Calculated properties

rhombohedral CrTi3Se6 (#148); DFT (r2SCAN); elastic constant C11 128 GPa; elastic constant C12 28.8 GPa; elastic constant C13 25.7 GPa; elastic constant C33 79.9 GPa; elastic constant C44 40.4 GPa; elastic constant C14 -0.8 GPa
monoclinic LaPdScSe3 (#11); DFT (r2SCAN); elastic constant C44 30.1 GPa; elastic constant C55 23.6 GPa; elastic constant C66 49.8 GPa; elastic constant C15 -9.7 GPa; elastic constant C25 -2.2 GPa; elastic constant C35 2.4 GPa
monoclinic Pb2TmSbO6 (#15); DFT (r2SCAN); elastic constant C44 77.6 GPa; elastic constant C55 73.7 GPa; elastic constant C66 65.2 GPa; elastic constant C15 -7.6 GPa; elastic constant C25 19.9 GPa; elastic constant C35 6.7 GPa
Ti5MnRu6 (Immm); DFT (r2SCAN); elastic constant C44 95.1 GPa; elastic constant C55 136 GPa; elastic constant C66 93.3 GPa
triclinic Ba2BiIrO6 (#2); DFT (r2SCAN); elastic constant C44 43.0 GPa; elastic constant C55 44.6 GPa; elastic constant C66 39.2 GPa; elastic constant C14 -9.0 GPa; elastic constant C15 -5.8 GPa; elastic constant C16 -7.8 GPa
monoclinic ordered CdSiAs0.5P1.5 (#5); DFT (r2SCAN); elastic constant C11 130 GPa; elastic constant C12 61.7 GPa; elastic constant C13 42.1 GPa; elastic constant C22 120 GPa; elastic constant C23 57.9 GPa; elastic constant C33 138 GPa
monoclinic Y6GaP2S3 (#12); DFT (r2SCAN); elastic constant C11 182 GPa; elastic constant C12 30.6 GPa; elastic constant C13 32.3 GPa; elastic constant C22 153 GPa; elastic constant C23 72.2 GPa; elastic constant C33 153 GPa
orthorhombic Y3Cu2Ga3 (#63); DFT (r2SCAN); elastic constant C44 42.6 GPa; elastic constant C55 61.7 GPa; elastic constant C66 50.1 GPa
tetragonal Y2Ni3IrGe4 (#115); DFT (r2SCAN); elastic constant C11 217 GPa; elastic constant C12 64.6 GPa; elastic constant C13 120 GPa; elastic constant C33 218 GPa; elastic constant C44 76.1 GPa; elastic constant C66 46.5 GPa
tetragonal BaIr4In2Ge4 (#121); DFT (r2SCAN); elastic constant C11 250 GPa; elastic constant C12 63.2 GPa; elastic constant C13 100 GPa; elastic constant C33 245 GPa; elastic constant C44 97.0 GPa; elastic constant C66 70.8 GPa
szomolnokite (FeSO4·H2O); r2SCAN+U; elastic constant C44 24.3 GPa; elastic constant C55 32.9 GPa; elastic constant C66 27.9 GPa; elastic constant C15 -24.9 GPa; elastic constant C25 -5.0 GPa; elastic constant C35 -3.0 GPa
tetragonal CrPt2 (#139); DFT (r2SCAN); elastic constant C11 408 GPa; elastic constant C12 102 GPa; elastic constant C13 160 GPa; elastic constant C33 340 GPa; elastic constant C44 118 GPa; elastic constant C66 78.0 GPa